Computed values

Mo5S7SeTe2 (space group Cm)
functional: rVV10
hole mass (harmonic mean over directions): 0.979 m_e
shear modulus (Hill average): 29.71 GPa
Young's modulus (Hill average): 74.56 GPa
Poisson's ratio (Hill average): 0.255

Cs3KNa2P3H3 (space group R3)
functional: PBEsol
remark: doubtful
hole mass (harmonic mean over directions): 1.333 m_e

Li2H8AsPC2O6 (space group P21)
functional: rVV10
remark: doubtful
hole mass (harmonic mean over directions): 5.193 m_e

ordered Ga2S2Te0.75Se0.25 (space group Pmm2)
functional: PBEsol
remark: doubtful
hole mass (harmonic mean over directions): 1.778 m_e

MoReS4 (space group Pm), 2D slab, layer count 2
functional: r2SCAN+D3(BJ)
hole mass (harmonic mean over directions): 0.858 m_e

YSbO3 (space group R3m)
functional: PBEsol
hole mass (harmonic mean over directions): 2.075 m_e

Rb3K2CuP2 (space group R-3m)
functional: PBEsol
remark: doubtful
hole mass (harmonic mean over directions): 1.475 m_e

O3-NiO2
functional: TASK
hole mass (harmonic mean over directions): 3.691 m_e

MgCu2SiS4 (space group Pmn21)
functional: PBEsol
hole mass (harmonic mean over directions): 0.745 m_e

Ag3VS3Se (space group R3m)
functional: HSE06
hole mass (harmonic mean over directions): 0.685 m_e
median energy of the optical transitions: 5.266 eV

NaMg2AlSe2S2 (space group Fmm2)
functional: vdW-DF2
remark: doubtful: it relaxed to a cell whose proportions differ from the given one's by over 8%
hole mass (harmonic mean over directions): 1.828 m_e
shear modulus (Hill average): 16.90 GPa
Young's modulus (Hill average): 44.81 GPa
highest zone-centre vibration of the computed cell: 390.3 cm⁻¹
energy of mixing from NaMg2AlS4 and NaMg2AlSe4 in the I-42m structure: 7.493 meV/atom
Poisson's ratio (Hill average): 0.326

HfGeO4 (space group P-421m)
functional: PBEsol
hole mass (harmonic mean over directions): 1.967 m_e
shear modulus (Hill average): 113.5 GPa
Young's modulus (Hill average): 290.4 GPa
elastic constant C11: 282.5 GPa
elastic constant C12: 177.7 GPa

PbCdSn2Se3S (space group Cm)
functional: PBEsol
remark: doubtful: the gap is so narrow that the bands may be inverted
hole mass (harmonic mean over directions): 0.177 m_e

Ba3Mg4Zn2Sb6 (space group P31m)
functional: PBEsol
hole mass (harmonic mean over directions): 0.175 m_e
energy of mixing from BaZn2Sb2 and BaMg2Sb2 in the P-3m1 structure: 10.14 meV/atom

ordered Li3Ta0.5Nb0.5O4 (space group P-1)
functional: MS-B86bl
hole mass (harmonic mean over directions): 1.307 m_e

LiMgH3 (space group R-3)
functional: LAK
remark: doubtful
hole mass (harmonic mean over directions): 1.268 m_e

HfSi4Ge2C7 (space group Cm)
functional: PBEsol
remark: doubtful
hole mass (harmonic mean over directions): 0.946 m_e

ordered Mg0.5Zn0.5Ge2O5 (space group C2)
functional: r2SCAN
remark: doubtful
hole mass (harmonic mean over directions): 2.694 m_e

ordered K2Na0.25Li0.75P (space group Imm2)
functional: PBEsol
hole mass (harmonic mean over directions): 0.895 m_e
energy of mixing from K2NaP and K2LiP in the P63/mmc structure: 6.432 meV/atom

CrTe2I (space group C2/m)
functional: HSE06+D3(BJ)
hole mass (harmonic mean over directions): 0.303 m_e
largest spin moment on one atom: 3.429 μB

LaBrI2 (space group Cmcm)
functional: rMS-RPBEl
hole mass (harmonic mean over directions): 0.720 m_e

Ge2ZrF8 (space group C2/m)
functional: r2SCAN+rVV10
remark: doubtful
hole mass (harmonic mean over directions): 1.640 m_e

RbGeH3 (space group P21/m)
functional: r2SCAN
hole mass (harmonic mean over directions): 1.106 m_e
shear modulus (Hill average): 7.06 GPa
Young's modulus (Hill average): 17.67 GPa
Poisson's ratio (Hill average): 0.251
longitudinal speed of sound in a polycrystal: 2.740 km/s
transverse speed of sound in a polycrystal: 1.579 km/s

FrLiHgSe2 (space group I-4m2)
functional: r2SCAN
hole mass (harmonic mean over directions): 0.447 m_e

Ag2BiSbF8 (space group I4/mmm)
functional: PBEsol
remark: doubtful
hole mass (harmonic mean over directions): 4.973 m_e

ordered In0.25Al0.625Ga0.125P0.75Sb0.25 (space group Cm)
functional: r2SCAN
hole mass (harmonic mean over directions): 0.288 m_e
energy of mixing from InGa3P3Sb and InAl3P3Sb in the P3m1 structure: 4.894 meV/atom

TiRhAs (space group F-43m)
functional: r2SCAN
hole mass (harmonic mean over directions): 0.543 m_e

NaAgF2 (space group R-3m)
functional: r2SCAN
remark: doubtful
hole mass (harmonic mean over directions): 1.453 m_e

IrGeSe (space group P21)
functional: HSE12s
remark: doubtful
hole mass (harmonic mean over directions): 0.491 m_e

Zn3SSe2 (space group Cc)
functional: vdW-DF-cx
hole mass (harmonic mean over directions): 0.282 m_e

TiSi2C3 (space group Imm2)
functional: PBEsol
remark: doubtful
hole mass (harmonic mean over directions): 1.446 m_e

HfS2 (space group R-3m), 2D slab, layer count 2
functional: optB88-vdW
hole mass (harmonic mean over directions): 0.260 m_e